{"formula": "RhCu3", "sg": "I4/mmm", "case": "(100) surface, 5.5 Å film", "xc": "r2SCAN+SOC", "work function Φ [eV]": 4.77}
{"formula": "hexagonal MoS8Ta2W", "sg": "P-6m2", "xc": "HSE06+D3(BJ)", "density of electronic states g(E) within roughly 0.4 eV on either side of the Fermi level [states/eV per atom]": 0.256}
{"formula": "δ1-molybdenum mononitride", "case": "Mg-on-Mo substitution, 1-in-27 replacement", "xc": "DFT-LDA", "density of electronic states g(E) within roughly 0.4 eV on either side of the Fermi level [states/eV per atom]": 0.522}
{"formula": "rhombohedral Al (aluminium)", "sg": "R-3m", "case": "(10-10)-oriented surface, 10.7 Å thick", "xc": "r2SCAN meta-GGA", "work function Φ [eV]": 4.21, "measured": "Al (phase not stated): work function 4.28 eV (electrode, literature value used for barrier calculation)"}
{"formula": "rhombohedral CdCs2K2P2", "sg": "R-3m", "xc": "HSE06 hybrid DFT", "calculated band gap [eV]": 1.36}
{"formula": "tetragonal ScSiZr", "sg": "P4/nmm", "case": "(100)-oriented surface, 12.0 Å thick", "xc": "HSE06 hybrid DFT", "calculated band gap [eV]": 0.00}
{"formula": "hexagonal Hf2Zr7", "sg": "P-62m", "case": "(10-10)-oriented surface, 22.4 Å thick", "xc": "GGA-PBEsol", "density of electronic states g(E) within roughly 0.2 eV on either side of the Fermi level [states/eV per atom]": 1.272}
{"formula": "rhombohedral Ni4Pd2Pt", "sg": "R3m", "xc": "r2SCAN meta-GGA", "V/N [Å³ per atom]": 12.9}
{"formula": "rhombohedral Nb4Rh", "sg": "R-3m", "xc": "HSE06 hybrid DFT", "remark": "doubtful: it includes the strain energy of another functional's geometry", "enthalpy of formation [eV per atom]": -0.22}
{"formula": "tetragonal Ge3La2Rh4Zn", "sg": "P-4m2", "case": "neutral Rh antisite on the Ge site (4-fold site), 30-atom cell, μ_i = μ_i(pure element)", "xc": "r2SCAN meta-GGA", "formation enthalpy [eV]": 1.10}
{"formula": "Au5Sn", "sg": "R32", "case": "V substituting for Sn, 1 in 4", "xc": "HISS", "density of electronic states g(E) within roughly 0.4 eV on either side of the Fermi level [states/eV per atom]": 0.286, "spin polarisation in the vicinity of the Fermi level [%]": 17.10, "total spin magnetic moment of the cell [μ_B]": 2.706, "maximum atom-resolved spin moment [μ_B]": 2.685}
{"formula": "MnPt2Zr", "case": "thin (100)-oriented layer, thickness ≈ 8 Å, Co substituted for the outermost Mn", "xc": "HSE06 hybrid DFT", "density of electronic states g(E) within roughly 0.2 eV on either side of the Fermi level [states/eV per atom]": 0.314, "spin polarisation in the vicinity of the Fermi level [%]": -17.35, "maximum atom-resolved spin moment [μ_B]": 4.224}
{"formula": "HgZnTe2", "sg": "P3m1", "xc": "B1WC", "V/N [Å³ per atom]": 30.8}
{"formula": "Y3ScIn4N8", "sg": "Cm", "case": "Pb substituting for In (site 3 of 4), 1 in 8", "xc": "MS-B86bl", "remark": "doubtful: it includes the strain energy of another functional's geometry", "substitutional energy [eV]": 1.83}
{"formula": "tetragonal Ba2Ga7Mg", "sg": "P-4m2", "case": "Sn-on-Mg substitution, 1-in-4 replacement", "xc": "SCAN+rVV10", "density of electronic states g(E) within roughly 0.4 eV on either side of the Fermi level [states/eV per atom]": 0.283}
{"formula": "tetragonal Na2Se4SiZn", "sg": "I-4", "case": "(100)-oriented surface, 16.6 Å thick", "xc": "PET-MAD-S 1.6 (machine-learned potential)", "surface energy γ [J/m2]": 0.30}
{"formula": "CoPtNi2Al4", "sg": "P4mm", "case": "(110) surface, 4.1 Å film", "xc": "GGA-PBEsol", "surface energy γ [J/m2]": 1.89}
{"formula": "monoclinic HfS4Se4Sn3", "sg": "Cm", "case": "atomically thin sheet, number of layers: 1", "xc": "r2SCAN+rVV10+SOC", "E_vac − E_CBM [eV]": 5.77}
{"formula": "rhombohedral GaMg2O6Pt", "sg": "R3", "case": "Ge-on-Ga substitution, 1-in-4 replacement", "xc": "GGA-PBEsol", "density of electronic states g(E) within roughly 0.4 eV on either side of the Fermi level [states/eV per atom]": 0.391}
{"formula": "monoclinic As2Cu3La3Mg3P4", "sg": "Cm", "xc": "WC", "remark": "doubtful: it includes the strain energy of another functional's geometry", "enthalpy of mixing ΔH_mix from the P3m1 end members MgLaCuP2 and MgLaCuAs2 [meV/atom]": 1.408}
{"formula": "orthorhombic FeNi5", "sg": "Pmmm", "xc": "GGA-PBEsol", "speed of sound (longitudinal, polycrystalline) [km s⁻¹]": 6.291, "polycrystalline transverse sound velocity [km s⁻¹]": 3.392, "Debye temperature (elastic) [K]": 514.6}
{"formula": "monoclinic Ge5Hf10Mo", "sg": "C2/m", "case": "near pair", "xc": "HISS", "density of electronic states g(E) within roughly 0.4 eV on either side of the Fermi level [states/eV per atom]": 0.423}
{"formula": "trigonal As2Mg2Sr", "sg": "P-3m1", "case": "(10-11)-oriented surface, 10.1 Å thick", "xc": "r2SCAN meta-GGA", "surface energy γ [J/m2]": 0.56}
{"formula": "orthorhombic Ru5V3", "sg": "Pbam", "xc": "HSE06 hybrid DFT", "density of electronic states g(E) within roughly 0.4 eV on either side of the Fermi level [states/eV per atom]": 0.318}